Calculated properties

Calculations on the (10-12) surface of Sc2TiCO2 (space group P63/mmc) with r²SCAN yield a work function of 3.15 eV. With r²SCAN, we obtain for the ThOs2P2 (100) surface (space group C2/c, #15) a work function of 3.28 eV. Calculations on the PtAlSi (110) surface (space group F-43m, #216) with r²SCAN yield a work function of 4.81 eV. Calculations on the (211) surface of beta1-Cu3Al (space group Fm-3m) with r²SCAN yield a work function of 4.56 eV.